DFT results

Within PBEsol, ordered AlP$_{0.75}$Sb$_{0.25}$ (Amm2) (remark: doubtful: it includes the strain energy of another functional's geometry) is found to have a formation energy of -0.39 eV/atom. Co2PdPtCu4 (P4mm) was studied in LDA (remark: doubtful: it includes the strain energy of another functional's geometry), where its formation energy equals 0.09 eV/atom. Al$_3$N$_2$As (Imm2) was studied in PBE (remark: doubtful: it includes the strain energy of another functional's geometry), where its formation energy equals -0.80 eV/atom. Sn7Si (P3m1) was studied in PBEsol, where its formation energy equals 0.07 eV/atom. NbTaMo2Si4 (Pmmm) was studied in rSCAN (remark: doubtful: it includes the strain energy of another functional's geometry), where its formation energy equals -0.12 eV/atom. PZO (PbZrO$_3$) (P4mm) was studied in PBEsol, where its formation energy equals -2.52 eV/atom. A nanosheet of WSSe was studied in PBE (remark: doubtful: it includes the strain energy of another functional's geometry), where its formation energy equals -0.69 eV/atom. Y$_2$Bi$_2$AsCl (P3m1) was studied in LDA+SOC (remark: doubtful: it includes the strain energy of another functional's geometry), where its formation energy equals -0.75 eV/atom. Within PBE, Lu$_2$Co$_2$In (P4/mbm) is found to have a formation energy of -0.32 eV/atom. Within LDA, Hf$_3$CN$_2$ (C2/m) (C2/m atomic arrangement with 44% mixed pairs) is found to have a formation energy of -2.02 eV/atom. Within MACE-MPA-0 (machine-learned potential), Au2CuSn3 (P-3m1) is found to have a formation energy of -0.14 eV/atom. Rb2CuSbCl6 (P-3m1) was studied in PBE (remark: doubtful: it includes the strain energy of another functional's geometry), where its formation energy equals -1.22 eV/atom. Nb$_4$C$_3$N (Pm-3m) was studied in r2SCAN, where its formation energy equals -0.80 eV/atom. HfW2N3 (P-3m1) was studied in PBEsol, where its formation energy equals -0.61 eV/atom. Within PBE, ordered Sn$_{1.5}$Ge$_{0.5}$C (I-4m2) is found to have a formation energy of 0.71 eV/atom. Within PBE+U, Co2Tc2O7 (I41/amd) is found to have a formation energy of -1.55 eV/atom.